Simulation summary

monoclinic F<sub>4</sub>InTi (C2/c, no. 15) | r²SCAN+U | field gradient Vzz (In): -5.40 ×10²¹ V/m² | field gradient's asymmetry (In): 0.04 | quadrupole coupling size (In): 101 MHz | highest NQR line (In): 16.8 MHz | field gradient Vzz (Ti): 5.48 ×10²¹ V/m² | field gradient's asymmetry (Ti): 0.12
rhombohedral AgC<sub>4</sub>Mn<sub>3</sub>O<sub>12</sub> (R32, no. 155) | r²SCAN+U | field gradient Vzz (Ag): -3.41 ×10²¹ V/m² | field gradient's asymmetry (Ag): 0.00 | field gradient Vzz (Mn): -1.43 ×10²¹ V/m² | field gradient's asymmetry (Mn): 0.14 | quadrupole coupling size (Mn): 11.4 MHz | highest NQR line (Mn): 3.40 MHz